{"formula": "diffusion of the pair of substitutional B and a vacancy on Si sites along the Σ3 (111)[1-10] symmetric tilt grain boundary in fluorite NiSi2", "xc": "r²SCAN", "remark": "not checked against measurements", "segregation energy from the same defect in bulk NiSi2 (negative if bound) [eV]": 1.02}
{"formula": "diffusion of the Si vacancy along the coincidence interface of Si-terminated NiSi2(111) with Ta-terminated WC-type TaN(0001)", "case": "coincidence-site match of 7:12 surface cells, θ = 10.9°, TaN strain -1%, -1%", "xc": "r²SCAN", "remark": "this method missed its lab check; an idealized interface", "segregation energy from the same defect in bulk NiSi2 (negative if bound) [eV]": 0.18}